Simulation summary

r2SCAN+rVV10 predicts that a slab model of the monoclinic Hf0.5Zr0.5O2 (110) surface (P21/c, free-standing, 6 cation layers) (Hf and Zr in alternate planes, bare) (remark: not checked against measurements) has an avg. bond length of surface O (CN = 2) of 1.98 Å, an average Bader charge of 2-fold coordinated surface O of -1.25 e, an avg. bond length of surface O (CN = 3) of 2.11 Å and an average Bader charge of 3-fold coordinated surface O of -1.31 e. r2SCAN+rVV10 gives a slab model of the monoclinic HfO2 (110) surface (P21/c, free-standing, 5 cation layers) (bare) (remark: not checked against measurements) a mean bond distance from O to its 2 nearest-neighbor cations at the surface where the vacuum level is lower of 1.98 Å, an average Bader charge of 2-fold cation-coordinated oxygen at the lower-vacuum-level surface of -1.24 e, a mean bond distance from O to its 3 nearest-neighbor cations at the surface where the vacuum level is lower of 2.10 Å and an average Bader charge of 3-fold cation-coordinated oxygen at the lower-vacuum-level surface of -1.31 e.